Calculated properties

| Formula | System | Functional | Remark | Result |
|---|---|---|---|---|
| decomposition of adsorbed CCCCO to adsorbed CCC and adsorbed CO on the Ru(10-11) surface | - | rev-vdW-DF2 | not checked against measurements | reaction energy with each species adsorbed separately -0.85 eV |
| glassy InGaZnO₄ | Ga atom (bonded to 5 O at 1.86 to 2.27 Å), non-defective cell, melt-quench realization 8 | HSE06 on r²SCAN geometries | such values missed their lab check; a learned potential made the glass | C_Q(⁷¹Ga) -20.2 MHz |
| MeNH2 adsorbed on α-quartz SiO2(0001) with 9.7 geminal silanols per nm² | not dissociated, surface concentration 0.70E14 cm-2 | RPA@PBEsol//r²SCAN+rVV10 | the same calculation in CCSD(T)-corrected RPA+rSE missed its lab check | adsorbate binding energy E_b (more negative = stronger binding) -0.53 eV |
| BCl₃ adsorbate on Mo(111) | - | r²SCAN+rVV10//rev-vdW-DF2 | the same calculation in rev-vdW-DF2 missed its lab check | adsorption energy ΔE_ads (exothermic negative) -2.89 eV; formation energy referenced to gas-phase HCl, BH₃ and H₂ -5.30 eV |